DFT results

When a free-standing (0001) film of 2 cation layers cut from hexagonal (P-3m1) La2O3 (indexed on a 3.9 × 3.9 × 6.1 Å cell, bare) is calculated with r²SCAN+rVV10 (remark: not checked against measurements), the surface stress along the cell's 3.93 Å edge (positive if tensile) is 2.96 N/m, the surface stress perpendicular to the cell's 3.93 Å edge (positive if tensile) is 2.96 N/m and the magnitude of the shear surface stress along the cell's 3.93 Å edge is 0.00 N/m.